DFT-r2SCAN predicts that Ce on Si's site in zinc-blende GeSi (F-43m) has a distance from the Ce atom to its nearest neighbour, Ge (charge 0) of 2.77 Å and a displacement of the Ce atom from the lattice site (charge 0) of 1.13 Å.